Calculated properties

We ran rev-vdW-DF2 on a sheet of GaSeF in Pnnm (1 layer) and found that its calculated E_g (direct) is 2.905 eV.
When a (11-20)-oriented InBiTe2 surface in R-3m (film thickness 4.5 Å) is calculated with v2-sregTM, the EA is 3.88 eV.
When the Ga_{Si} defect (site 1 of 2) in NbTi2Si2C5 in P3m1 (site fraction 1/8) is calculated with DFT-PBEsol, the N(E) within ~0.4 eV of E_F is 0.281 states/eV per atom.
When the Y_{Sc} (q = 0) defect in YSc4 in C2/m (Y-rich case, periodic cell with 30 atoms) is calculated with DFT-r2SCAN, the formation energy E_f is 0.17 eV.
We ran r2SCAN+D3(BJ)-ATM on a neutral Cl vacancy in ZrCl2I2 in P2/c (30-atom cell) and found that its calculated largest gap near E_F is 1.728 eV and its calculated occupied-unoccupied gap is 0.530 eV.
We ran OFR2 on Bi substituting for Si in V6SiC3 in P21/m (1 in 4) and found that its N(E) within ~0.4 eV of E_F is 0.681 states/eV per atom.
We ran vdW-DF-cx on the Hg_{Cd} defect (site 3 of 8) in Cd4SSe3 in P3m1 (site fraction 1/24) (remark: doubtful: it includes the strain energy of another functional's geometry) and found that its energy of substitution is 0.63 eV.
When KHfO3 in C2/c is calculated with HSE12s, the calculated VBM–CBM gap is 5.82 eV.
When the Ba_{Ca} defect in grossite calcium dialuminate (site fraction 1/4) is calculated with DFT-HSE06, the calculated largest gap near E_F is 5.650 eV and the calculated occupied-unoccupied gap is 5.650 eV.
We ran DFT-r2SCAN on La2PtSi in P21/m and found that its cell volume per atom is 26.1 Å3/atom.
When HfRuSi in Pnma is calculated with DFT-HSE06, the N(E) within ~0.4 eV of E_F is 0.191 states/eV per atom.
When Ta2NbW2Mo2 in Amm2 is calculated with DFT-HSE06, the calculated VBM–CBM gap is 0.00 eV.
When a (1 1 0)-oriented Sc4WRu5 surface in P4/mmm (film thickness 8.9 Å) is calculated with HISS, the calculated VBM–CBM gap is 0.00 eV.
We ran DFT-r2SCAN on RuRh2NiAl4 in P4mm and found that its a is 2.978 Å and its lattice parameter c is 11.62 Å.
We ran PET-OMat-S (machine-learned potential) on a (1 0 0)-oriented CoPtCu surface in I4mm (film thickness 4.0 Å) and found that its surface energy γ is 1.94 J m-2.
We ran SCAN+rVV10 on the Ge_{Si} defect in Mg2Pd3Si in R-3m (site fraction 1/4) and found that its N(E) within ~0.4 eV of E_F is 0.252 states/eV per atom.
We ran HSE12 on a (1 0 0)-oriented MnCoGa surface in I4mm (film thickness 4.4 Å) and found that its net magnetic moment μ is 1.99 Bohr magnetons per atom.
We ran DFT-PBEsol on a neutral Cr vacancy in CrCu7 in Fm-3m (32-atom cell, Cu-rich) and found that its formation energy E_f is 1.39 eV.
We ran r2SCAN+rVV10 on a (1 0 0)-oriented Fe2CoNi3 surface in Cmmm (film thickness 6.9 Å) and found that its N(E) within ~0.2 eV of E_F is 0.728 states/eV per atom and its largest local spin magnetic moment μ_spin is 3.256 μ_B.
When a (1 0 0)-oriented BaIrNiSi2 surface in I-4m2 (film thickness 6.0 Å) is calculated with DFT-PBEsol, the vacuum work function is 3.37 eV.
We ran DFT-HSE06 on a (1 1 0)-oriented ScNbRuRh surface in F-43m (film thickness 13.4 Å) (remark: doubtful) and found that its N(E) within ~0.2 eV of E_F is 0.524 states/eV per atom.
We ran DFT-HSE06 on a (0 1 0)-oriented Mg4La2PtCu surface in Amm2 (film thickness 10.8 Å) and found that its calculated VBM–CBM gap is 0.00 eV.
We ran DFT-HSE06 on Mg2LaPt in Cmcm and found that its B_0 is 63 GPa.
We ran DFT (LDA) on a (0 1 0)-oriented Mg2Ag3In surface in Cmmm (film thickness 6.9 Å) and found that its vacuum work function is 4.26 eV.
When the Vac_{Ba} (q = 0) defect in BaIn2O4 in Fd-3m (relative to the pure elements, supercell of 28 atoms) is calculated with DFT-HSE06 (remark: doubtful: it includes the strain energy of another functional's geometry), the formation energy E_f is 8.62 eV.
When the Va_{Pt} (q = 0) defect (site 1 of 4) in V2Pt9Zn in P4/mmm (48 atoms/cell) is calculated with DFT-PBEsol, the N(E) within ~0.4 eV of E_F is 0.857 states/eV per atom, the spin polarisation in the vicinity of the Fermi level is 38.31 %, the total magnetization of the cell is 4.862 μ_B and the largest local spin magnetic moment μ_spin is 0.809 μ_B.
When the (010) surface of WGeAs in C2/m (4.9 Å film) is calculated with r2SCAN+SOC (remark: doubtful: it includes the strain energy of another functional's geometry), the surface energy γ is 1.70 J m-2.
When the (010) surface of Cs2TlAs in Amm2 (5.6 Å film) is calculated with HLE16, the ionisation energy is 1.86 eV.
When Sr4MgIn3 in R-3m is calculated with HSE12s+SOC, the calculated VBM–CBM gap is 0.00 eV.
When a sheet of InGeTe in R-3m (2 layers) is calculated with optB86b-vdW (remark: doubtful), the vacuum work function is 5.01 eV.
We ran DFT (LDA) on Bi substituting for Si in WSi in P4/nmm (1 in 16) (remark: doubtful: it includes the strain energy of another functional's geometry) and found that its energy of substitution is 4.10 eV.
When a (0 1 0)-oriented Au3In2Sn surface in P21/m (film thickness 3.8 Å) is calculated with MS-B86bl (remark: doubtful), the N(E) within ~0.2 eV of E_F is 0.491 states/eV per atom.